Computed values

DD-RSH-CAM run on hexagonal La2O3, Pd at an interstitial site finished: d_NN(Pd–O) at q = +4 = 2.04 Å, d_NN(Pd–O) at q = +2 = 2.02 Å, d_NN(Pd–O) at q = +1 = 2.29 Å, d_NN(Pd–O) at q = 0 = 2.09 Å
DD-RSH-CAM run on t-ZrO2, Pd-for-Zr substitution finished: d_NN(Pd–O) at q = -4 = 2.01 Å, Δr(Pd) from the lattice site, q = -4 = 1.15 Å
HSE06 hybrid DFT run on cubic Y2O3 (space group Ia-3, cubic), Pd-for-Y substitution, site 8a, first coordination shell 6 × O, average site–O distance 2.28 Å finished: d_NN(Pd–O) at q = +1 = 2.07 Å, Δr(Pd) from the lattice site, q = +1 = 0.00 Å, d_NN(Pd–O) at q = 0 = 2.11 Å, Δr(Pd) from the lattice site, q = 0 = 0.00 Å, d_NN(Pd–O) at q = -2 = 2.39 Å, Δr(Pd) from the lattice site, q = -2 = 0.00 Å